Calculated properties

According to PBEsol, Al diffusion along the Ir(111)/Ti-terminated TiN(111) coincidence interface (16:13 lattice match, 13.9° rotation, strains of 0.8% and 0.8% in TiN) (remark: the same calculation in r2SCAN missed its lab check; an idealized interface; metastable, as the host can rebuild around the defect) has an energy of the pair of substitutional Al and a vacancy on Ir sites above the most stable state of Al there of 1.45 eV.